When an O atom (bonded to 2 Ga and 1 Zn; 3.02 Å from the defect) at an O vacancy holding one H (charge +1; as H on metal; the missing O was bonded to 2 In and 2 Ga; nearest metals Ga at 1.8 Å, In at 2.1 Å, Ga at 2.3 Å, In at 2.5 Å and In at 3.6 Å) in amorphous phase of InGaZnO4 (270 K/ps quench) is calculated with HSE06 on r2SCAN geometries (remark: such values missed their lab check; a learned potential made the glass), the quadrupole coupling C_Q of ¹⁷O is 5.14 MHz.

We ran RPBE + transition-state theory with r2SCAN vibrations on HfAl (space group Cmcm) (0.2 at.% excess Hf) (remark: the same calculation in r2SCAN missed its lab check on diffusion in compounds; a lower path may exist) and found that its Arrhenius activation energy at 300 °C of the net-transport (not tracer) diffusivity of whole formula units (along a) is 3.00 eV, its log10 of the net-transport (not tracer) diffusivity of whole formula units in cm²/s at 100 °C (along a) is -43.0, its log10 of the net-transport (not tracer) diffusivity of whole formula units in cm²/s at 300 °C (along a) is -28.8 and its log10 of the net-transport (not tracer) diffusivity of whole formula units in cm²/s at 400 °C (along a) is -24.9.

When the reaction Cl* + H* → HCl(g) (recombinative desorption) at the two atoms of one dimer (Ge-Cl and Ge-H) on Ge(001)-2×1:H (otherwise fully H-covered) at −3.0% in-plane strain (in-plane supercell area 2.41 nm²) is calculated with rev-vdW-DF2//r2SCAN+rVV10 (remark: not checked against measurements), the reaction energy (to the separated products) is 1.67 eV, the reaction energy (to the adsorbed products, before desorption) is 1.42 eV and the desorption energy of the gaseous product is 0.25 eV.

We ran transition-state theory on r2SCAN+rVV10 on the reaction O-H* + MoOF4 → O-MoOF3* + HF on O-terminated TiN(111) with 1 ML O on the sites of the next N layer and H on 1/3 of the O atoms (0.93 nm² supercell, gas pressure 10 Pa) (remark: not checked against measurements; with estimated vibrations) and found that its Arrhenius activation energy of desorption of the gaseous product (250 °C) is 0.58 eV, its log10 of the prefactor of desorption of the gaseous product in s⁻¹ (250 °C) is 16.2 and its log10 of the rate constant of desorption of the gaseous product in s⁻¹ (250 °C) is 10.6.

When GeH4 adsorbed on methylated amorphous SiO2 with 2.8 Si-CH3/nm² and 1.4 OH/nm² (model of SiOCH) (in-plane cell area 1.45 nm²) is calculated with r2SCAN+rVV10 (remark: one patch of a glass that a learned potential made; the slab may have a lower form), the shortest distance from the molecule's H to the surface's H is 2.29 Å and the net Bader charge of the adsorbed molecule is 0.02 e.

When the surface reaction SiH2_ads → SiH_ads + H_ads on single-crystal Ru(10-11) is calculated with rev-vdW-DF2 (remark: not checked against measurements), the reaction energy (each species adsorbed separately) is -0.87 eV.

When an O atom (bonded to 1 In, 1 Ga and 2 Zn; 3.77 Å from the defect) at interstitial H (charge +1; as a hydroxyl; nearest metals Zn at 2.3 Å, Zn at 2.4 Å, In at 2.7 Å, In at 2.8 Å and Ga at 2.9 Å) in amorphous mixed oxide of indium, gallium and zinc in the atomic proportions 4:2:3 is calculated with LAK on r2SCAN geometries (remark: such values missed their lab check; a learned potential made the glass; the structure isn't a minimum in HSE06; includes a lasting rearrangement of the glass), the quadrupole coupling C_Q of ¹⁷O is 5.12 MHz.

When the gas-phase dissociative electron attachment e⁻ + SiMe2F(NHSiMe3) → SiMe2(NHSiMe3)⁻ + F is calculated with PBE0-D3(BJ)//ωB97X-D3(BJ) (remark: not checked against measurements), the thermochemical threshold energy at 0 K is 5.81 eV.

When a W-on-Ga substitution in α-Ga2O3 is calculated with r2SCAN with HSE06 band edges (remark: such peaks were too low in GaN), the emission peak if radiative (hole capture at charge +2) is 1.78 eV.

When gaseous SnCl2(NH3) (name: amminedichlorotin) is calculated with binary-encounter-Bethe (BEB) theory on Hartree-Fock orbitals with an ωB97M-V threshold (remark: not checked against measurements), the total electron-impact ionization cross section at 10 eV is 0.182 Å², the total electron-impact ionization cross section at 12 eV is 0.748 Å², the total electron-impact ionization cross section at 15 eV is 2.81 Å², the total electron-impact ionization cross section at 20 eV is 6.01 Å², the total electron-impact ionization cross section at 30 eV is 10.1 Å² and the total electron-impact ionization cross section at 50 eV is 13.1 Å².

We ran ωB97M-V//ωB97X-D3(BJ) on the metathesis reaction Rh(CH2CHCH2)3 + BH3 → RhH(CH2CHCH2)2 + BH2CH2CHCH2 in the gas phase (remark: not checked against measurements) and found that its reaction enthalpy at 298 K is 3.9 kJ/mol, its Gibbs energy of reaction at 100 °C and 1 bar is -14.2 kJ/mol, its Gibbs energy of reaction at 200 °C and 1 bar is -18.9 kJ/mol, its Gibbs energy of reaction at 300 °C and 1 bar is -23.4 kJ/mol and its Gibbs energy of reaction at 400 °C and 1 bar is -27.9 kJ/mol.

We ran HSE06 on r2SCAN geometries on an O atom (bonded to 3 In and 1 Ga at 1.82 to 2.38 Å) in amorphous In-Ga oxide (In:Ga = 2:1) (defect-free, quenched sample 2) (remark: such values missed their lab check; a learned potential made the glass; the sign means little, as η is near 1) and found that its quadrupole coupling C_Q of ¹⁷O is -3.04 MHz.

We ran HSE06 on a Co-on-Si substitution in 4H-SiC (Si_h site, net magnetic moment 0 μB when the charge is +1 and 1 μB when it is 0) and found that its mass-weighted displacement ΔQ between the charge states (+1/0) is 0.90 amu^½ Å and its largest displacement of an atom between the charge states (+1/0) is 0.12 Å.

When Ga substituting for Zn at the I2 intrinsic stacking fault on (0001) in ZnO (space group P63mc) (charge state +1) is calculated with HSE06 on r2SCAN geometries (remark: not checked against measurements), the segregation energy (on the site nearest the fault plane, negative if bound, from the side of the polar fault on which the guest's energy is lower) is 0.120 eV and the segregation energy (on the lowest site near the fault, negative if bound, from the side of the polar fault on which the guest's energy is lower) is -0.009 eV.

We ran r2SCAN-D4//ωB97X-D3(BJ) on gaseous RhMeF (name: fluoro(methyl)rhodium) (remark: not checked against measurements) and found that its vertical ionization energy is 8.81 eV, its adiabatic ionization energy is 8.67 eV, its vertical electron affinity is 1.41 eV, its adiabatic electron affinity is 1.98 eV and its anion vertical detachment energy is 2.30 eV.

When calcium- and tin-codoped wurtzite GaN, with 16.7% and 16.7% of cation sites occupied, respectively (zero stress, single Ga32Ca8Sn8N48 SQS, monodomain state) is calculated with PBEsol (remark: not checked against measurements; the gap is narrow, which makes responses unsure), the piezoelectric constant e33 is 1.09 C/m², the piezoelectric constant e31 is -0.49 C/m², the piezoelectric constant e15 is -0.34 C/m² and the piezoelectric constant e31,f of a clamped film is -0.91 C/m².

We ran RPBE//rev-vdW-DF2 on an adlayer of N(CH3)2 on the Si-terminated (10-12) surface of TaSi2 (slab cell with a surface area of 1.53 nm²) (remark: not checked against measurements; the surface itself rearranges; a forced packing, past saturation; may be far too high, as forms that rebuild the surface were set aside) and found that its mean formation energy per adsorbate (7.9 per nm², against CH4(g), NH3(g) and H2(g)) is 4.16 eV.

When 2H-phase WSe2 (P63/mmc) with 12.5% substitution of Ta for W (dopant density 2.0×10²¹ cm⁻³) (layered bulk, neutral dopants in a periodic supercell, undoped r2SCAN+rVV10 lattice parameters, without SOC) is calculated with TASK on r2SCAN+rVV10 geometries (remark: not checked against measurements), the number of free holes per dopant is 1.

When gaseous Al(CH3CH(CH2)CH3)2(EtCp) (10 Pa partial pressure, N2 buffer gas at 100 Pa) is calculated with unimolecular rate theory on PBE0-D3(BJ) (remark: the same calculation in ωB97M-V missed its lab check on main-group rates), the log10 of the total one-step unimolecular decomposition rate in s⁻¹ (100 °C) is -5.9, the log10 of the total one-step unimolecular decomposition rate in s⁻¹ (200 °C) is -1.8, the log10 of the total one-step unimolecular decomposition rate in s⁻¹ (300 °C) is 0.9, the log10 of the total one-step unimolecular decomposition rate in s⁻¹ (400 °C) is 2.7 and the temperature at which the total one-step unimolecular decomposition rate reaches 0.01 s⁻¹ is 195 °C.

We ran B2GP-PLYP-D3(BJ)//ωB97X-D3(BJ) on the gas-phase dissociation c-C5F10 → C5F9 (SMILES F[C]1C(F)(F)C(F)(F)C(F)(F)C1(F)F) + F (parent molecule: decafluorocyclopentane) (remark: not checked against measurements) and found that its bond dissociation energy at 0 K is 4.67 eV.

We ran binary-encounter-Bethe (BEB) theory on Hartree-Fock orbitals with an ωB97M-V threshold on gaseous Al(NEtMe2) (name: (ethyldimethylamine)aluminium) (remark: not checked against measurements) and found that its total electron-impact ionization cross section at 8 eV is 3.34 Å², its total electron-impact ionization cross section at 10 eV is 4.96 Å², its total electron-impact ionization cross section at 12 eV is 6.21 Å², its total electron-impact ionization cross section at 15 eV is 7.77 Å², its total electron-impact ionization cross section at 20 eV is 10.9 Å² and its total electron-impact ionization cross section at 30 eV is 15.2 Å².

When a surface Si atom (bonded to 3 Si, and to Mo of the adsorbate; level with the adsorbate-free surface's top heavy atom) beside the adsorbed product of the step Si-H* + MoO2Cl2 → Si-MoO2Cl* + HCl on H–Si(110) (one Si–H bond per top-layer atom) (adsorption density 0.80 nm⁻²) is calculated with PBEsol ΔSCF on r2SCAN+rVV10 geometries (remark: its lab check passed, but had no case like this; the product may have lower forms), the core-level Si 2p3/2 binding energy (from the vacuum level of the adsorbate-free surface, calibrated to one measured line) is 104.12 eV and the core-level Si 2p3/2 binding-energy shift (relative to the substrate's own line) is 0.09 eV.

When an unsupported (011) nanosheet comprising 8 cationic layers of m-HfO2 (P21/c) (under +3% biaxial strain, clean surfaces) is calculated with HSE06 on r2SCAN+rVV10 geometries (remark: not checked against measurements), the surface energy (mean of both faces, relative to the equally strained crystal) is 1.47 J/m², the energy relative to the bulk monoclinic (P21/c) phase without strain is 502.8 meV per cation, the energy of the equally strained crystal that it was cut from relative to the bulk monoclinic (P21/c) phase without strain is 50.7 meV per cation and the magnitude of the difference between its faces' vacuum levels is 0.00 eV.

When the gas-phase ion-pair formation e⁻ + Co(allyl)(CO)2 → Co(allyl)(CO)⁻ + CO⁺ + e⁻ is calculated with PBE0-D3(BJ)//ωB97X-D3(BJ) (remark: not checked against measurements; the double hybrid and the other functionals disagree), the thermochemical threshold energy at 0 K is 14.57 eV.